Within PBEsol, Cd3ZnS3Te (R3m) is found to have a θD from elastic constants of 218.3 K.

NbWMo2 (P4/mmm) was studied in HSE06, where its θD from elastic constants equals 418.9 K.

Within PBEsol, LuNaTe2 (P-3m1) is found to have a θD from elastic constants of 191.0 K.

TiMoSi4C6 (Pmm2) was studied in PBEsol, where its θD from elastic constants equals 671.4 K.

Within LDA, CuAl3As2Se2 (P-4m2) is found to have a θD from elastic constants of 339.7 K.

InAgCl3Br (P1) was studied in PBEsol, where its θD from elastic constants equals 84.62 K.

Mg2C3 (C2/m) was studied in PBEsol, where its θD from elastic constants equals 754.3 K.

MgScNS (P4/mmm) was studied in PBEsol, where its θD from elastic constants equals 706.7 K.